DFT results

dipolar dissociation (DD) channel e⁻ + InCl2I → I⁻ + [InCl2]⁺ + e⁻ (gas phase)
functional: CCSD(T)//ωB97X-D3(BJ)
remark: not checked against measurements
thermochemical onset at 0 K: 7.79 eV

Mo(110) (clean surface), C atom (bonded to 3 H and Si; one of 3 alike) of intact adsorbed SiMe3(OMe), surface coverage 0.89 nm⁻²
functional: r2SCAN ΔSCF on r2SCAN+rVV10 geometries
remark: not checked against measurements; the hole is probably overscreened in this small cell; a charge-transfer final state, so the main line may lie higher
core-level C 1s binding-energy shift (relative to C bonded to 3 H and Si in gaseous SiMe3(OMe), after adding the adsorbate-free surface's work function): 0.29 eV
final-state (screening) part of the C 1s shift (relative to C bonded to 3 H and Si in gaseous SiMe3(OMe), after adding the adsorbate-free surface's work function): -1.34 eV